| Compound | Symmetry | System | Method | Remark | Result |
|---|---|---|---|---|---|
| monoclinic HfO2 | - | Fe_i, in its lowest form at each charge | HSE06 | not checked against measurements | V_rel (q = +2, EF = VBM) 7.1 Å^3; relaxation volume ΔV_rel of the +2 charge state, Fermi energy at the conduction band edge 7.2 Å^3 |
| HfZrO4 | Pc | C on O's site next to W on Hf's site, an ordered alloy, in its lowest form at each charge | DD-r2SCAN | not checked against measurements | V_rel (q = 0) -0.3 Å^3; dE_f/dε for biaxial strain in the (001) plane, tension positive, q = 0 -2 meV/%; strain coefficient of the formation energy for uniaxial stress along [100], tension positive, charge state q = 0 -8 meV/% |
| α-Al2O3 | R-3c, rhombohedral | Hf_Al–Mg_Al, in its lowest form at each charge | HSEsol | not checked against measurements | V_rel (q = -1, EF = VBM) 15.6 Å^3; relaxation volume ΔV_rel of the -1 charge state, Fermi energy at the conduction band edge 7.6 Å^3 |
| hexagonal GaN | - | As_N–Fe_Ga, in its lowest form at each charge | DD-r2SCAN | not checked against measurements | V_rel (q = 0) 17.3 Å^3; dE_f/dε for biaxial strain in the (001) plane, tension positive, q = 0 -370 meV/%; strain coefficient of the formation energy for uniaxial stress along [100], tension positive, charge state q = 0 -125 meV/% |
| 4H-SiC | - | S_C–N_i, in its lowest form at each charge | HSE06 | not checked against measurements | V_rel (q = +1, EF = VBM) 19.0 Å^3; relaxation volume ΔV_rel of the +1 charge state, Fermi energy at the conduction band edge 19.4 Å^3; ∂E^f/∂ε_biax, (001) plane, tensile ε > 0, q = +1, EF = VBM -700 meV/%; strain sensitivity of the defect formation energy under [100] uniaxial tensile stress, signed minimum over orientations (q = +1, Fermi level at VBM) -364 meV/%; max. dE_f/dε over orientations (uniaxial stress ∥ [100], tensile ε > 0, q = +1, EF = E_VBM) -120 meV/% |
| monoclinic ZrO2 | P21/c, monoclinic | Nb_Zr–V_O, in its lowest form at each charge | r²SCAN | not checked against measurements | V_rel (q = -1, EF = VBM) 0.4 Å^3; relaxation volume ΔV_rel of the -1 charge state, Fermi energy at the conduction band edge 0.3 Å^3 |